DFT results

Hf3SiC [Cmcm], (110) surface, 13.0 Å film | HSE06 (remark: doubtful: it includes the strain energy of another functional's geometry) | specific surface energy 2.59 J/m2
(11-20)-oriented C<sub>2</sub>PSbTi<sub>4</sub> surface [No. 187], 7.9 Å film | HSE06 (remark: doubtful: it includes the strain energy of another functional's geometry) | specific surface energy 2.02 J/m2
AsNaSSe [No. 9], substitutional magnesium on the sodium site (MgNa), 1 in 8 | MACE-MPA-0+D3(BJ) (machine-learned potential) | substitution energy -0.79 eV
TiNb [I4/mmm], (110) surface, 11.4 Å film | HSE06 (remark: doubtful: it includes the strain energy of another functional's geometry) | specific surface energy 1.97 J/m2
Fe<sub>2</sub>Ni<sub>5</sub>Pt<sub>5</sub> [No. 12], neutral vacancy on the nickel sublattice (VNi) (next to 4 Ni and 8 Pt), 36-atom cell, from the pure elements | MACE-MPA-0 (machine-learned potential) | formation enthalpy 1.12 eV
Zr3TaSi2 [Fmm2], (110) surface, 9.0 Å film | PBEsol | D(E) averaged from about 0.2 eV below to about 0.2 eV above E<sub>F</sub> 0.798 states/eV per atom
GaHf<sub>2</sub>Ni<sub>2</sub>Sb [No. 122] | HSE06 | density ρ 10.54 g/cm3 | mean NN distance 2.542 angstrom | unit-cell edge length a 5.945 angstrom | lattice parameter c 11.87 angstrom | average distance from Hf to its 10 nearest neighbors 2.813 angstrom
InGaPSb [I212121], neutral In-on-P antisite, 32-atom cell, from the pure elements | PBEsol | formation enthalpy 1.76 eV
AsBi<sub>2</sub>Ga<sub>5</sub>InSb<sub>3</sub> [No. 25] | BEEF-vdW (remark: doubtful: it includes the strain energy of another functional's geometry) | enthalpy of formation -0.09 eV atom⁻¹
(11-20)-oriented CGaZr<sub>2</sub> surface [No. 160], 8.2 Å film | HSE06 | workfunction 2.69 eV
(100)-oriented AuIn<sub>8</sub> surface [No. 139], 19.6 Å film | r2SCAN | calculated band gap 0.00 eV
Hg2Zn3S4Se [I-4m2], (100) surface, 5.9 Å film | r2SCAN | E<sub>vac</sub> − E<sub>VBM</sub> 5.81 eV
(010)-oriented Ir<sub>7</sub>Rh<sub>3</sub> surface [No. 12], 3.8 Å film | HSE03 | D(E) averaged from about 0.2 eV below to about 0.2 eV above E<sub>F</sub> 1.540 states/eV per atom
(10-10)-oriented In<sub>6</sub>MgNiSr<sub>2</sub> surface [No. 164], 6.0 Å film | PBEsol | specific surface energy 0.71 J/m2
Al<sub>2</sub>O<sub>4</sub>Zn spinel | HISS | calculated width of the largest electronic gap close to E<sub>F</sub> 7.245 eV | calculated electronic gap between occupied and empty levels 7.245 eV
HgS [P42/mnm] | PET-OMAD-S (machine-learned potential) | enthalpy of formation -0.16 eV atom⁻¹; vs expt.: HgS (α (cinnabar), P3121): formation enthalpy = -58.2 kJ/mol, or -0.302 eV/atom (298 K)
ClF<sub>2</sub>GeRb [No. 11] | HISS | calculated band gap 5.23 eV
AlAs<sub>2</sub>Ga<sub>2</sub>Sb [No. 44] | HSE06 | bulk modulus B<sub>0</sub> 66 GPa
GaS<sub>4</sub>Se<sub>3</sub>Ta<sub>4</sub>Te [No. 160] | HSE06 | D(E) averaged from about 0.4 eV below to about 0.4 eV above E<sub>F</sub> 0.222 states/eV per atom
Ga<sub>3</sub>InSe<sub>3</sub>Te [No. 8], freestanding sheet, 2 layers | LDA | average electron effective mass 0.13 mₑ
CuFeO [No. 129], freestanding sheet, 2 layers | HISS (remark: not the ground state) | calculated band gap 0.00 eV
Cu<sub>2</sub>HgI<sub>4</sub> [No. 111], neutral mercury on the iodine site (HgI), 28-atom cell | r2SCAN | average outward relaxation of the first-neighbor shell around the defect 0.084 angstrom | maximum change in position of a host atom 0.645 angstrom
CdMg<sub>2</sub>O<sub>5</sub>Zn<sub>2</sub> [No. 166], neutral interstitial hydrogen (H<sub>i</sub>), 40-atom cell, from the pure elements | HSE06 (remark: doubtful: it includes the strain energy of another functional's geometry) | formation enthalpy 2.47 eV
LiRuZnZr<sub>3</sub> [No. 139] | mBEEF | calculated band gap 0.00 eV